{"compound": "InPd₄BiSb₂", "space_group": "No. 44", "method": "r2SCAN+SOC", "remark": "doubtful: it includes the strain energy of another functional's geometry", "InPd₄Sb₃–InPd₄Bi₃ mixing energy (Imm2 endmembers as reference) [meV atom⁻¹]": 7.955}